Ca4Ga3 in R-3m / r²SCAN / plasma frequency: 2.87 eV / rms electron group velocity at EF: 4.49 ×10⁵ m/s / λ × ρ0: 27.9 ×10⁻¹⁶ Ω m² / minimum plasma energy ħω_p: 2.53 eV / ωp,max: 3.02 eV / ρ0λ along the best axis: 24.9 ×10⁻¹⁶ Ω m²
Mg2MoCo5B2 in P4/mbm / r²SCAN / plasma frequency: 2.06 eV / rms electron group velocity at EF: 2.26 ×10⁵ m/s / λ × ρ0: 28.6 ×10⁻¹⁶ Ω m² / minimum plasma energy ħω_p: 1.30 eV / ωp,max: 3.05 eV / ρ0λ along the best axis: 13.8 ×10⁻¹⁶ Ω m²
Ca2Pt2Bi in C2/c / r²SCAN / plasma frequency: 3.09 eV / rms electron group velocity at EF: 4.59 ×10⁵ m/s / λ × ρ0: 25.1 ×10⁻¹⁶ Ω m² / minimum plasma energy ħω_p: 2.18 eV / ωp,max: 4.01 eV / ρ0λ along the best axis: 15.9 ×10⁻¹⁶ Ω m²
Na4Bi3MnSe8 in R-3m / r²SCAN+rVV10 / plasma frequency: 0.82 eV / rms electron group velocity at EF: 1.68 ×10⁵ m/s / λ × ρ0: 153 ×10⁻¹⁶ Ω m² / minimum plasma energy ħω_p: 0.62 eV / ωp,max: 0.90 eV / ρ0λ along the best axis: 132 ×10⁻¹⁶ Ω m²
Ag3MnCl2F6 in C2/m / r²SCAN+U / plasma frequency: 1.03 eV / rms electron group velocity at EF: 1.47 ×10⁵ m/s / λ × ρ0: 71.0 ×10⁻¹⁶ Ω m² / minimum plasma energy ħω_p: 0.68 eV / ωp,max: 1.36 eV / ρ0λ along the best axis: 44.7 ×10⁻¹⁶ Ω m²
Cs2In7Bi in P-4m2 / r²SCAN / plasma frequency: 3.49 eV / rms electron group velocity at EF: 6.42 ×10⁵ m/s / λ × ρ0: 27.9 ×10⁻¹⁶ Ω m² / minimum plasma energy ħω_p: 1.40 eV / ωp,max: 4.16 eV / ρ0λ along the best axis: 19.9 ×10⁻¹⁶ Ω m²
Ac2Zn6Si3 in P-62m / r²SCAN / plasma frequency: 1.30 eV / rms electron group velocity at EF: 3.43 ×10⁵ m/s / λ × ρ0: 118 ×10⁻¹⁶ Ω m² / minimum plasma energy ħω_p: 1.17 eV / ωp,max: 1.52 eV / ρ0λ along the best axis: 91.2 ×10⁻¹⁶ Ω m²
YHfNi2As2 in P6_3/mmc / r²SCAN / plasma frequency: 3.01 eV / rms electron group velocity at EF: 3.94 ×10⁵ m/s / λ × ρ0: 22.8 ×10⁻¹⁶ Ω m² / minimum plasma energy ħω_p: 2.90 eV / ωp,max: 3.21 eV / ρ0λ along the best axis: 18.1 ×10⁻¹⁶ Ω m²